{"formula": "4H-Si", "xc": "SevenNet-0 (machine-learned potential)", "lowest optical phonon at the zone centre (negative if imaginary) [cm⁻¹]": 104.7}
{"formula": "WMoS4", "case": "sheet, -0.5% biaxial strain in its plane", "xc": "Stillinger-Weber (force field)", "lowest optical phonon at the zone centre (negative if imaginary) [cm⁻¹]": 142.1}
{"formula": "ZrTi2VO8", "sg": "Cm", "xc": "PET-OMat-S+D3(BJ) (machine-learned potential)", "lowest optical phonon at the zone centre (negative if imaginary) [cm⁻¹]": 84.25}
{"formula": "NaYPb2O6", "sg": "P4/mmm", "xc": "SevenNet-l3i5 (machine-learned potential)", "lowest optical phonon at the zone centre (negative if imaginary) [cm⁻¹]": -145.9}
{"formula": "hcp Ag", "sg": "P63/mmc", "case": "+1% uniaxial strain along [0001]", "xc": "r²SCAN", "lowest optical phonon at the zone centre (negative if imaginary) [cm⁻¹]": 64.69}
{"formula": "AlBAs2", "sg": "P-4m2", "xc": "GGA-PBEsol", "lowest optical phonon at the zone centre (negative if imaginary) [cm⁻¹]": 116.2}
{"formula": "sudovikovite (PtSe2)", "xc": "r²SCAN+D3(BJ)", "lowest optical phonon at the zone centre (negative if imaginary) [cm⁻¹]": 176.2}
{"formula": "B2 CoSi", "case": "+1.2% biaxial strain in the (111) plane", "xc": "GGA-PBE", "lowest optical phonon at the zone centre (negative if imaginary) [cm⁻¹]": 237.5}
{"formula": "Ag2GaBSi2", "sg": "P-6m2", "xc": "PET-OMAD-S (machine-learned potential)", "lowest optical phonon at the zone centre (negative if imaginary) [cm⁻¹]": -148.6}
{"formula": "GeSi4C4Sn", "sg": "Imm2", "xc": "MACE-MPA-0 (machine-learned potential)", "lowest optical phonon at the zone centre (negative if imaginary) [cm⁻¹]": 93.90}
{"formula": "NiCuSi2", "sg": "Pmn21", "xc": "PET-OMat-S (machine-learned potential)", "lowest optical phonon at the zone centre (negative if imaginary) [cm⁻¹]": 111.9}
{"formula": "cubic perovskite PbTiO3", "case": "at 2.5 GPa", "xc": "CHGNet 0.3.0 (machine-learned potential)", "lowest optical phonon at the zone centre (negative if imaginary) [cm⁻¹]": -197.3}